Compound & Symmetry & System & Theory & Remark & Result \\
\hline
InAl7N8 & Cm & Si on N's site, an ordered alloy, on the 2a site with 4 Al neighbours at a mean 1.94 Å & G0W0@r2SCAN + r2SCAN relaxation energies & the host's gap may be too narrow; not converged with the cell's size; not checked against measurements & (0/1-) CTL above the VBM 2.95 eV \\
reaction HfS2(g) → HfS(g) + S(g) & - & - & r2SCAN-D4//ωB97X-D3(BJ) & not checked against measurements & bond dissociation energy D_0 5.11 eV \\
a-In2O3:H_i & - & sample average & DD-PBE0 & a learned potential made the glass; not checked against measurements; some of its traps are shallow in r2SCAN, and may ionise in a larger cell & (+1/-1) charge transition level below the conduction band minimum, between the most stable site of each charge state -0.70 eV \\
homogeneous gas reaction in which NbCl5 and Al(CH3)3 swap ligands to yield Nb(CH3)Cl4 and Al(CH3)2Cl & - & - & transition-state theory with Eckart tunneling on PBE0-D3(BJ)//ωB97X-D3(BJ) & not checked against measurements; in ωB97M-V at 300 °C it's limited by collisions, so only an upper bound; overstated, as the saddle lies below the reactants & log10 of the high-pressure-limit rate constant (cm³ molecule⁻¹ s⁻¹) at 100 °C -9.5; log10 of the high-pressure-limit rate constant (cm³ molecule⁻¹ s⁻¹) at 200 °C -9.6; log10 of the high-pressure-limit rate constant (cm³ molecule⁻¹ s⁻¹) at 300 °C -10.1; log10 of the high-pressure-limit rate constant (cm³ molecule⁻¹ s⁻¹) at 400 °C -10.7 \\
single gas-phase pair of neutral Cl and Y atoms & - & for the lowest-energy unrestricted determinant found & scalar-relativistic CCSD(T) & less sure, as one determinant describes the pair poorly; unlike r2SCAN's & number of unpaired electrons (nα − nβ) at r = 1.1 Å 2 \\
HfZrO4 & Pc & Si on Hf's site, polar orthorhombic phase, Hf and Zr in alternate (001) planes, charge -1, spin 1/2, about C1 symmetry, nucleus: O with 2 Zr at 2.06 to 2.14 Å and 1 Hf at 2.09 Å, 2.8 Å from the atom with the most spin & PBEsol on HSE06 geometries & - & ¹⁷O isotropic hyperfine coupling constant -22.0 MHz; A_dip(¹⁷O) (A∥ = A_iso + 2A_dip) -3.18 MHz; e²qQ/h for ¹⁷O 1.21 MHz; site spin magnetisation (Voronoi-cell integration) 0.040 electrons \\
bare TiN(100) & - & reaction MoO2Cl2 → MoO2Cl* + Cl* at a full inhibitor layer of trichloro(propyl)silane (bound by Si(nPr)Cl3 → SiC3H7Cl2* + Cl*; 1.7 per nm²), less one molecule per cell,, 1.78 nm² cell, gas at 10 Pa & transition-state theory on optB88-vdW//r2SCAN+rVV10 & not checked against measurements; its electronic state is in doubt; the product can fall back, so it assumes a further step that takes 1 s; with estimated vibrations & log10 of the net rate per site in s⁻¹ at 250 °C, ignoring competing reactions -8.1; log10 of the net rate per site in s⁻¹ at 400 °C, ignoring competing reactions -6.0; log10 of the net rate per site in s⁻¹ at 550 °C, ignoring competing reactions -4.7 \\
O_i in a-In-Ga-Zn-O (In:Ga:Zn = 2:1:1) & - & - & HSE06 (relaxed in HSE06) & a learned potential made the glass; not checked against measurements, and a related check on crystals missed & standard deviation of the ε(0/-2) transition level across defect sites 0.21 eV; standard deviation of the ε(0/-1) transition level across defect sites 0.31 eV; standard deviation of the ε(-1/-2) transition level across defect sites 0.25 eV; RMS deviation of E(0/-2) − EV from its site average 0.20 eV; RMS deviation of E(0/-1) − EV from its site average 0.30 eV; RMS deviation of E(-1/-2) − EV from its site average 0.25 eV \\
the gas-phase reaction CH3C(NH)NH2 → CH2C(NH)NH2 + H & - & - & r2SCAN+rVV10//PBE0-D3(BJ) & not checked against measurements & 298 K enthalpy of reaction 377.6 kJ/mol \\
amorphous In-Ga-Zn oxide (In:Ga:Zn = 10:1:1) & - & O atom (bonded to 4 In; 3.00 Å from the defect) at an O vacancy holding one H (charge +1; as H on metal; the missing O was bonded to 3 In; nearest metals In at 2.0 Å, In at 2.3 Å, In at 2.4 Å, In at 3.1 Å and In at 3.6 Å) & HSE06 on r2SCAN geometries & such values missed their lab check; a learned potential made the glass & ¹⁷O quadrupole coupling C_Q (eQV_zz/h) 3.74 MHz \\
the gas-phase reaction MoEt6 + NH3 → MoEt5(NH2) + C2H6 & - & - & PBE0-D3(BJ) & not checked against measurements; the barrier from the reactants' complex may be much higher & ΔH‡ (298 K), one step, relative to separated reactants 88.5 kJ/mol; S(TS) − ΣS(separated reactants) at 298 K and 1 bar, one step -155 J/(mol K) \\
tetragonal (P42/nmc) HfO2 co-doped with 3.12 at.% In and 3.12 at.% Nb (cation basis) & - & stress-free, Hf30InNbO64 SQS supercell, one configuration & HSE06 on r2SCAN+rVV10 geometries & not checked against measurements & calculated E_gap (counting any defect levels) 5.0 eV \\
substrate-free ZrO2 film 6 cation layers thick, cut parallel to the (-111) plane of the monoclinic P21/c crystal & - & bare, doped with 1 Si for Zr per 44 Å² cell, dopants in the outermost cation layer & one-shot HSE06 on r2SCAN+rVV10 orbitals and geometries & not checked against measurements; the k-mesh can miss a band edge & dopant-side surface ionization potential 8.29 eV; IP (far surface) 7.59 eV; EEA at the dopant-side face 3.19 eV; electron affinity (EA) at the face farther from the dopants 2.49 eV; calculated E_gap (counting any surface states) 5.1 eV \\
ZnGaInO4 & No. 10 & Zn-on-Ga antisite (Zn_Ga), Ga and Zn ordered in rows, charge +1, spin 1, about Cs symmetry, nucleus: In with 6 O at 2.16 to 2.23 Å, 4.68 Å from the atom with the most spin & PBEsol on HSE06 geometries & - & e²Qq/h of ¹¹⁵In 189 MHz; site spin magnetisation (Voronoi-cell integration) -0.001 electrons \\
bare Pt(111) & - & reaction MoCl5 → MoCl4* + Cl* at a full inhibitor layer of acetylacetone (enol) (bound by Hacac → C5H7O2* + ½ H2; 2.4 per nm²), less one molecule per cell,, 1.67 nm² cell, gas at 10 Pa & transition-state theory on optB88-vdW//r2SCAN+rVV10 & not checked against measurements; with estimated vibrations & log10(k_−1/s⁻¹) for the reverse step at 400 °C 10.7 \\
O_i in a-In-Ga-O (In:Ga = 2:1) & - & site relaxing to a peroxide at q = 0, d(O–In) = 2.14, 2.15 Å on the first O and 2.27, 2.28, 2.63 Å on the second & r2SCAN & a learned potential made the glass; not checked against measurements, and a related check on crystals missed; one site in one model; includes a lasting rearrangement of the glass & (0/2-) CTL above the VBM 0.81 eV \\
gas-phase dissociation SbH2(OMe)⁺ → SbH2 + OCH3⁺ (rearranged) & - & - & ωB97M-V//ωB97X-D3(BJ) & not checked against measurements & dissociation energy at 0 K 0.81 eV \\
hydroxylated (101) surface of α-cristobalite SiO2, 4.9 OH nm⁻², all single silanols & - & reaction O-H* + SiMe3(OMe) + NH3 → O-SiMe3* + MeOH + NH3 (first ligand exchange), lateral cell area of 1.63 nm² & r2SCAN+rVV10 & the saddle covers only a later part of the step & lower bound on the imaginary mode frequency at the first-order saddle point 87 cm^-1 \\
SiF2I2 adsorbed on Si-terminated tetragonal WSi2(112) & - & - & r2SCAN+rVV10//rev-vdW-DF2 & the same calculation in rev-vdW-DF2 missed its lab check on binding energies & harmonic-oscillator adsorption free energy at 10 Pa, 200 °C 0.75 eV; harmonic-oscillator adsorption free energy at 10 Pa, 300 °C 1.01 eV; harmonic-oscillator adsorption free energy at 10 Pa, 400 °C 1.27 eV \\
Mo(110) (clean surface) & - & tricarbonyl(cycloheptatriene)molybdenum adsorbed on a full inhibitor layer of aniline (bound by aniline → C6H6N* + ½ H2; 2.6 per nm²), slab cell with a surface area of 1.54 nm² & optB88-vdW//r2SCAN+rVV10 & not checked against measurements; its electronic state is in doubt & adsorption energy of the intact molecule, negative when bound -0.82 eV \\
cubic Y2O3 & No. 206 & P replacing O (P_O) & DD-RSH-CAM & an unsure finite-size correction; the host's gap may be too wide; this method missed its lab check & (5+/1+) CTL above the VBM 3.65 eV; (5+/1+) CTL below the CBM 3.43 eV \\
monoclinic Ga2O3 & - & vacancy-C pair (v_O–C_O), lowest-energy structure taken separately for each charge & DD-r2SCAN & not checked against measurements & min eig(Pij), elastic dipole tensor, q = +2, EF − E_VBM = 0 (positive for expansion) -0.3 eV; intermediate principal value of the force dipole tensor (elastic dipole, positive for dilation of the crystal) in the +2 charge state, EF at the valence band top 10.6 eV; highest principal component of the elastic dipole tensor, P_max (charge state +2, Fermi level at the valence band maximum, positive for expansion of the host) 15.0 eV \\
hydrogen-passivated Si(100)-2×1 surface with one hydrogen atom on each dimer atom & - & etch step (*Si)2(*SiH)SiCl + HF(g) → (*Si)2SiClF + *SiH2 (HF breaking the Si-Si dimer bond), 1.18 nm² slab model & transition-state theory on HSE06-D3(BJ)//r2SCAN+rVV10 with a ωB97M-V cluster correction & r2SCAN+rVV10 missed its lab check on barriers & log10 of the reaction rate per free site in s⁻¹ from the gas phase at 1 Torr and 25 °C -21.0; log10 of the reaction rate per free site in s⁻¹ from the gas phase at 1 Torr and 250 °C -10.7; log10 of the reaction rate per free site in s⁻¹ from the gas phase at 1 Torr and 600 °C -5.0; log10 of the rate constant in s⁻¹ for passage from the adsorbed state through the TS at 25 °C -15.8; log10 of the rate constant in s⁻¹ for passage from the adsorbed state through the TS at 250 °C -3.6; log10 of the rate constant in s⁻¹ for passage from the adsorbed state through the TS at 600 °C 2.9 \\
gas-phase dissociative electron attachment e⁻ + nBuNH2 → nPr⁻ + CH2NH2 & - & parent molecule: butylamine & ωB97M-V//ωB97X-D3(BJ) & not checked against measurements & 0 K thermochemical threshold energy 3.49 eV \\
(Ca, Hf)-codoped w-GaN with Ca on 8.33% and Hf on 8.33% of cation sites & - & (0001)-oriented film at +2% biaxial strain, single Ga40Ca4Hf4N48 special quasirandom structure, monodomain & r2SCAN+rVV10 & this method missed its lab check & clamped-film piezoelectric coefficient d33,f along the film normal 5.68 pm/V \\
amorphous Ga-Zn mixed oxide with a molar Ga-to-Zn ratio of 2:1 & - & Ga atom (with a share of the trapped electrons; neighbours O at 1.88, 1.89 and 1.92 Å; nearest metal Ga at 2.59 Å; 1.58 Å from the defect) at an O vacancy (charge 0; the missing O was bonded to 2 Ga and 2 Zn; nearest metals Ga at 1.4 Å, Ga at 1.6 Å, Zn at 2.1 Å, Zn at 2.6 Å and Ga at 3.4 Å) & HSE06 on r2SCAN geometries & such values missed their lab check; a learned potential made the glass & ⁷¹Ga quadrupolar coupling constant C_Q -20.8 MHz; EFG asymmetry parameter η 0.69 \\
CH3CCHC(CH3)O on the mixed aluminum/cobalt-terminated CoAl (110) surface & - & - & rev-vdW-DF2 & this method missed its lab check & formation energy relative to CH4(g), H2O(g) and H2(g) 3.96 eV \\
gas-phase reaction Ru(C4H6)(CO)3 → Ru(CO)3 + butadiene & - & C4H6: butadiene & a collision-limit estimate on ωB97M(2)//PBE0-D3(BJ) & not checked against measurements & common logarithm of an upper bound on the high-pressure-limit rate constant in s⁻¹ at 200 °C -12.9; common logarithm of an upper bound on the high-pressure-limit rate constant in s⁻¹ at 300 °C -7.1; common logarithm of an upper bound on the high-pressure-limit rate constant in s⁻¹ at 400 °C -3.0 \\
one Ta atom on a free-standing trigonal-prismatic (1H) MoSe2 monolayer missing one Se atom from its upper face & - & relaxed adsorption geometry, approach from above, periodic sheet of 80 atoms & HSE06+rVV10 on r2SCAN+rVV10 geometries & - & HOMO energy relative to the vacuum level on the atom's side -4.51 eV; lowest unoccupied eigenvalue aligned to the electrostatic vacuum potential on the atom's side -3.72 eV \\
gas-phase reaction SiCl3(CH2CH2CH3) + SiH(NH2)3 → SiHCl2(CH2CH2CH3) + SiCl(NH2)3 & - & second reactant: a molecular model of a hydride on nitride; surface modeled: silicon nitride & ωB97M-V//ωB97X-D3(BJ) & not checked against measurements & H(products) − H(reactants) at 298 K -17.9 kJ/mol; Gibbs free energy of reaction at 100 °C and 1 bar -19.2 kJ/mol; Gibbs free energy of reaction at 200 °C and 1 bar -19.6 kJ/mol; Gibbs free energy of reaction at 300 °C and 1 bar -20.0 kJ/mol; Gibbs free energy of reaction at 400 °C and 1 bar -20.5 kJ/mol \\
fluorinated monoclinic ZrO2(-111), with 18.0 F per nm² & - & etch step HBr(g) → Br (on 1 Zr) + H (on 1 O) (HBr splitting its H-Br bond, starting over Zr and O), 1.33 nm² slab model & HSE06-D3(BJ)//r2SCAN+rVV10 & not checked against measurements; a lower path may exist; a surface atom is also pulled from its site; the surface is metastable, as it has a lower form & E_act (adsorbed reactants → TS) 1.58 eV; ΔETS vs. isolated reactants 1.18 eV; ΔE‡_rev 0.38 eV; overall energy barrier (largest rise from any state to a later one) 1.58 eV \\
Si–O bond cleavage in Si(OH)3-OGe(OH)3 (a cluster model of SiGe oxide) by aqueous HF2⁻ & - & 3 additional explicit water molecules, 1 M etchant, associative mechanism & PBE0-D3(BJ)/SMD//B3LYP-D4 & this method missed its lab check; the change with temperature is unreliable & log10 of the per-bond transition state theory rate in s⁻¹ at 80 °C in 1 M etchant 4.5 \\